Simulation summary

Q: What does r2SCAN meta-GGA give for Ba2AuZnGe2 (space group P-6m2)?
A: The per-atom electron population of the occupied Ba(5p) states is 6.0, the DOS-weighted average of E − EF over occupied Ba 5p states is -13.49 eV, the per-atom electron population of the occupied Au(5d) states is 9.7, the DOS-weighted average of E − EF over occupied Au 5d states is -4.64 eV, the per-atom electron population of the occupied Zn(3d) states is 10 and the DOS-weighted average of E − EF over occupied Zn 3d states is -7.15 eV.

Q: What does r2SCAN+rVV10 give for CsIn4Br5 (space group I4/mmm)?
A: The density of states effective mass for electrons is 1.6 m₀, the effective DOS Nc (T = 300 K) is 4.9e+19 cm^-3, the ΔE to next CB is 0.00 eV, the mh is 0.62 m₀, the hole DOS mass mdh is 1.5 m₀ and the valence-band effective DOS at 300 K is 4.6e+19 cm^-3.

Task: estimate the r2SCAN shifted to the HSE06 gap result for Sr2MnZrS5 (space group Cmc21).
Answer: static index of refraction (electronic only) 2.47, electronic dielectric constant 6.10, n at 589 nm 2.72, zero-frequency electronic birefringence Δn(0) 0.145, Δn at 589 nm 0.203 and direct absorption edge (α = 1 μm⁻¹) 2.07 eV

Q: What does r2SCAN meta-GGA give for CaNiCu (space group Cm)?
A: The imaginary part of the dielectric constant due to interband transitions at 0.5 eV is 49, the imaginary part of the dielectric constant due to interband transitions at 0.75 eV is 28, the imaginary part of the dielectric constant due to interband transitions at 1 eV is 24, the imaginary part of the dielectric constant due to interband transitions at 1.25 eV is 23, the imaginary part of the dielectric constant due to interband transitions at 1.5 eV is 19 and the imaginary part of the dielectric constant due to interband transitions at 2 eV is 14.

Q: What does r2SCAN meta-GGA give for HoRu4B4 (space group I41/acd)?
A: The resistivity × MFP, worst axis is 24.8 ×10⁻¹⁶ Ω m².

Q: What does r2SCAN meta-GGA give for AcPaPt2Ge2 (space group P-3m1)?
A: The Pt–Ge nearest-neighbor distance is 2.54 Å, the Pa–Ge nearest-neighbor distance is 3.06 Å and the Ac–Pt nearest-neighbor distance is 3.37 Å.

Q: What does r2SCAN meta-GGA give for Ni3Pt7Cu2 (space group Fmmm)?
A: The E_f is -0.1 eV/atom.

Q: What does r2SCAN meta-GGA give for Pd2AuAl (space group P4/mmm)?
A: The DOS at the Fermi level (SOC included) is 0.18 per eV per atom.